Computed values

tetragonal Cr$_2$Tl (No. 139), +1.5% isotropic strain within the (001) plane
functional: DFT (PBEsol)
lowest zone-center optical phonon frequency (negative if imaginary): 130.0 cm-1

Cs2NaI3 (P-3m1)
functional: DFT (PBEsol)
lowest zone-center optical phonon frequency (negative if imaginary): 34.23 cm-1
relative permittivity ε$_r$ (electronic contribution, averaged over directions): 3.104

monoclinic Al$_2$PAs (No. 8), -0.8% isotropic strain within the (001) plane
functional: DFT (PBE)
longest P–X distance (X = first-shell neighbor): 2.403 angstrom
(001) out-of-plane strain: 0.413 %

wurtzite SiGe (P63mc), +3% biaxial strain in the (0001) plane, other dimensions held
functional: Tersoff (force field)
elastic strain energy: 24.40 meV/atom
direction-averaged in-plane stress σ$_{ip}$ (positive for tension): 5.738 GPa